Simulation summary

ωB97M-V/SMD//B3LYP-D4 with no outer waters predicts that [Ti(C6H4O2)(H2O)4]+ in aqueous media (octahedral, doublet, ligand bound by 2 phenolic O; ligand, in any protonation state: catecholate) has an intrinsic atomic orbital (IAO) charge of the Ti atom of 1.41 e, an intrinsic atomic orbital charge on the catecholate ligand of -1.17 e, an average H2O ligand charge (IAO) of 0.19 e, a highest IAO charge on any H atom of 0.444 e and a Ti atomic spin density of 0.98.